First-principles data

wurtzite cadmium monosulfide, point defect As_S; DD-RSH-CAM; distance between As and its nearest neighbor S in the +5 charge state 2.28 angstrom; displacement of As from the lattice site in charge state +5 2.11 angstrom; distance between As and its nearest neighbor S in the +3 charge state 2.29 angstrom; displacement of As from the lattice site in charge state +3 2.20 angstrom; distance between As and its nearest neighbor S in the +1 charge state 2.35 angstrom; displacement of As from the lattice site in charge state +1 0.72 angstrom